Calculated properties

| Crystal | Space group | Case | Functional | Remark | Ionization potential (IP) [eV] |
|---|---|---|---|---|---|
| (001)-oriented pseudobrookite-type Sc2TiO5 surface | - | 5.0 Å slab | HSE06 hybrid DFT | - | 5.9 |
| (11-20)-oriented CaMg2PBi surface | P3m1 | 4.5 Å slab | r2SCAN meta-GGA | - | 4.5 |
| (100)-oriented La2FeAlO6 surface | I4/m | 5.4 Å slab | DFT (PBEsol) | not the ground state | 4.4 |
| (110)-oriented Ge2STe surface | P21/m | 13.1 Å slab | HSEsol+SOC | - | 5.2 |
| HgZn4Te5 | Imm2 | (100) surface, 4.3 Å film | HSE06 hybrid DFT | - | 5.8 |
| W3Mo2S10 | Cm | atomically thin sheet, number of layers: 2 | DFT-LDA | doubtful | 5.4 |
| (110)-oriented Ag2PdSnF8 surface | P-1 | 3.7 Å slab | DFT (PBEsol) | - | 6.4 |
| CaPb2Br6 | - | S_{Br} (next to 3 Pb) in a sheet, substitution level 1/18 | DFT-LDA | - | 6.7 |
| (010)-oriented K2PbSn2Se4 surface | C2/m | 6.2 Å slab | DFT (PBEsol) | - | 4.4 |
| marrite (AgPbAsS3) | - | (001) facet, 10.9 Å slab | SCAN | - | 5.6 |
| (001)-oriented AgNO3 surface | P21212 | 10.2 Å slab | HSEsol | - | 7.8 |
| (010)-oriented K2Ti2O5 surface | C2/m | 3.8 Å slab | HSE06 hybrid DFT | - | 5.6 |
| (010)-oriented In2Al2PSb3 surface | Cm | 4.4 Å slab | HSEsol | - | 5.6 |
| (010)-oriented LuYO4 surface | Cm | 7.3 Å slab | HSEsol+SOC | - | 5.2 |
| PbI2 | P3m1 | atomically thin sheet, number of layers: 2 | rVV10 | - | 6.4 |
| (010)-oriented K2PdF3Br surface | Amm2 | 19.8 Å slab | DFT (PBEsol) | - | 4.7 |
| (110)-oriented CsAuC2 surface | P4/mmm | 13.4 Å slab | r2SCAN meta-GGA | - | 4.5 |
| (100)-oriented Cs2CuAuCl6 surface | I4/mmm | 7.1 Å slab | optB88-vdW | - | 6.2 |
| (010)-oriented Si2CGe surface | Cm | 8.3 Å slab | HSE06 hybrid DFT | doubtful: this k-mesh is coarse for a metal | 5.0 |
| (11-20)-oriented BaCdOS surface | P63mc | 6.3 Å slab | r²SCAN+D3(BJ) | - | 4.8 |
| SrCu2SiS4 | I-42m | (100) surface, 9.2 Å film | HSE06 hybrid DFT | - | 5.7 |
| (001)-oriented Sr2SnS3 surface | C2/c | 7.9 Å slab | r2SCAN meta-GGA | - | 3.8 |
| SnP2O6F2 | P-3 | sheet, 1 layer | rev-vdW-DF2 | - | 8.9 |
| (001)-oriented LiGaSi2O6 clinopyroxene surface | C2/c | 7.4 Å slab | HSE06 hybrid DFT | - | 7.3 |
| (11-20)-oriented BeCdHgS3 surface | P3m1 | 7.8 Å slab | revTPSS | - | 5.9 |
| GeTe | P3m1 | sheet, 2 layers | HSE03+SOC | doubtful: this k-mesh is coarse for a metal | 5.0 |
| (100)-oriented BaAl2S4 surface | P4/nbm | 3.8 Å slab | rev-vdW-DF2 | - | 5.9 |
| In3P2As | Pmn21 | (100) surface, 10.5 Å film | r²SCAN+D4+SOC | - | 5.3 |
| LiLa2O3H | Immm | (010) surface, 5.6 Å film | r2SCAN meta-GGA | - | 3.6 |
| (11-20)-oriented In4P3Sb surface | R3m | 8.5 Å slab | DFT-LDA | - | 5.2 |
| (001)-oriented K2UO4 surface | I4/mmm | 6.6 Å slab | PBEsol+SOC | - | 3.3 |
| (100)-oriented Ga2Al3Sb5 surface | I-4m2 | 4.3 Å slab | DFT (PBEsol) | - | 5.1 |